We ran BLYP on La3LuIn4 (P4/mmm, tetragonal) and found that its calculated band gap is 0.00 eV. When RuPt4NiSi4 (Amm2) (on the lattice of RuPt4NiGe4) is calculated with GGA-PBEsol, the calculated band gap is 0.00 eV.